Computed values

Compound, System, Functional, Remark, Reduction of the lattice thermal conductivity at 300 K [%], Added thermal resistivity at 300 K [m K/kW]
InP, "O atom occupying a P lattice site (O_P), charge +1, defect conc. 1E20 cm-3, w/o free-carrier scattering", HSE06 (partly with r2SCAN force constants) + T-matrix and Boltzmann transport, the same calculation in r2SCAN missed its lab check on dopants that give free carriers; the defect's scattering is probably a little low; the change in the bonds probably reaches beyond the atoms calculated, 36, 7.9
GaN, "interstitial H (Hᵢ), direction-averaged, q = -1, n_def = 1e20 cm⁻³, carrier-phonon scattering not included", r2SCAN + T-matrix and Boltzmann transport, this method missed its lab check on dopants that give free carriers; the defect's scattering is probably a little low, 34, 2.2